Ta$_4$RuFe$_3$ (P4/mmm, tetragonal)
functional: PET-OMat-S (machine-learned potential)
lowest zone-center optical phonon frequency (negative if imaginary): 94.89 cm^-1

SrIrIn (Pnma, orthorhombic)
functional: PBEsol
lowest zone-center optical phonon frequency (negative if imaginary): 53.74 cm^-1